GeSSe, neutral S monovacancy (V(S)) in a sheet, 36-atom cell, from the pure elements / MACE-MPA-0+D3(BJ) (machine-learned potential) / ΔEf: 0.92 eV
Sc6InN7 in No. 12, neutral Sc monovacancy (V(Sc)) (site 1 of 3), 28-atom cell, from the pure elements / r2SCAN meta-GGA (remark: doubtful: it includes the strain energy of another functional's geometry) / ΔEf: 10.13 eV
NbWMo2S8 in No. 1, neutral S monovacancy (V(S)) (site 6 of 8), 24-atom cell, from the pure elements / MACE-MPA-0 (machine-learned potential) (remark: doubtful: it includes the strain energy of another functional's geometry) / ΔEf: 2.16 eV
LiBC in No. 194, neutral interstitial O atom (O(i)), 54-atom cell, from the pure elements / PBE+D3 (remark: doubtful: it includes the strain energy of another functional's geometry) / ΔEf: -0.40 eV
MoSSe in No. 156, neutral S monovacancy (V(S)) (site 2 of 4), 36-atom cell, from the pure elements / DFT-LDA (remark: doubtful: it includes the strain energy of another functional's geometry) / ΔEf: 3.61 eV
wurtzite Si0.5Ge0.5, neutral Si monovacancy (V(Si)), 36-atom cell, Ge-rich / DFT (PBEsol) (remark: doubtful: it includes the strain energy of another functional's geometry) / ΔEf: 2.49 eV
wurtzite AlN, neutral Al monovacancy (V(Al)), 48-atom cell, Al-rich / DFT (PBEsol) / ΔEf: 9.62 eV
ScAl3C3 in No. 194, neutral interstitial H atom (H(i)), 56-atom cell, from the pure elements / r2SCAN meta-GGA / ΔEf: 0.75 eV
Hf2CN in No. 166, neutral N monovacancy (V(N)), 32-atom cell, from the pure elements / DFT (PBEsol) / ΔEf: 3.59 eV
PtSe2, neutral Pt-on-Se antisite (Pt(Se)) in a sheet, 36-atom cell, Pt-rich / optB88-vdW (remark: doubtful: it includes the strain energy of another functional's geometry) / ΔEf: 1.58 eV
Pt3Ni3Sb2 in No. 115, neutral Sb monovacancy (V(Sb)) (next to 8 Ni and 4 Pt), 32-atom cell, from the pure elements / PET-MAD-S 1.6 (machine-learned potential) / ΔEf: 1.61 eV
Ta2O5 in No. 55, neutral Ta interstitial (Ta(i)), 28-atom cell, O-rich / MACE-MPA-0 (machine-learned potential) / ΔEf: 13.02 eV
zinc-blende BP in No. 216, neutral B interstitial (B(i)), 54-atom cell, B-rich / DFT (PBE) / ΔEf: 5.72 eV
ordered Hf0.5Zr0.5O2 in No. 88, neutral Hf interstitial (Hf(i)), 24-atom cell, from the pure elements / MACE-MPA-0 (machine-learned potential) / ΔEf: 3.79 eV
moissanite-6H (SiC), neutral C-on-Si antisite (C(Si)) (site 1 of 3), 48-atom cell, C-rich / PET-OMAD-S (machine-learned potential) / ΔEf: 3.16 eV
molybdenite (MoS2) in No. 194, neutral S interstitial (S(i)), 24-atom cell, Mo-rich / PW91 (remark: doubtful: it includes the strain energy of another functional's geometry) / ΔEf: 4.83 eV
Sn2S3Te in P3m1, neutral S vacancy (site 1 of 3), 24-atom cell, from the pure elements / r²SCAN+rVV10 (remark: doubtful: it includes the strain energy of another functional's geometry) / ΔEf: 2.03 eV
PtPdAu2 in No. 10, neutral Pt-on-Au antisite (Pt(Au)) (next to 6 Au, 4 Pd and 2 Pt), 32-atom cell, from the pure elements / SevenNet-l3i5 (machine-learned potential) / ΔEf: 0.26 eV
Sc3InN4 in R-3m, neutral Sc vacancy (site 2 of 2), 32-atom cell, from the pure elements / RPBE (remark: doubtful: it includes the strain energy of another functional's geometry) / ΔEf: 8.85 eV
CaZnBiF in No. 129, neutral interstitial H atom (H(i)), 32-atom cell, from the pure elements / DFT-LDA (remark: doubtful: it includes the strain energy of another functional's geometry) / ΔEf: 0.23 eV
WTaS2Se2 in P-6m2, neutral Se-on-S antisite, 24-atom cell, from the pure elements / PET-OMat-S (machine-learned potential) (remark: doubtful: it includes the strain energy of another functional's geometry) / ΔEf: 0.37 eV
Bi3SbSe2Te4, neutral Te vacancy (next to 1 Bi and 2 Sb) in a sheet, 20-atom cell, from the pure elements / DFT (PBEsol) / ΔEf: 1.25 eV
AgAl6 in No. 12, neutral Ag monovacancy (V(Ag)), 28-atom cell, Al-rich / DFT (PBE) (remark: doubtful: it includes the strain energy of another functional's geometry) / ΔEf: 0.65 eV
SnGe6Si in P3m1, neutral Sn vacancy, 32-atom cell, from the pure elements / MACE-MPA-0 (machine-learned potential) / ΔEf: 1.15 eV